Computed values

Task: estimate the DFT (r2SCAN) result for KTlAl2O4 in R3, No. 146.
Answer: magnetization M 0.00 μB/atom

Task: estimate the DFT (r2SCAN) result for Cu2Be3S4 in C2.
Answer: magnetization M 0.00 μB/atom

Task: estimate the PBE+U result for LiFe4CrO8 in C2/m.
Answer: magnetization M 0.21 μB/atom
As measured, Li0.5Fe2Cr0.5O4 (alloy, spinel) has a saturation moment per atom of 0.214 μB (0 K).

Task: estimate the r2SCAN+rVV10 result for Li4Ag2In in C2/m, No. 12.
Answer: magnetization M 0.00 μB/atom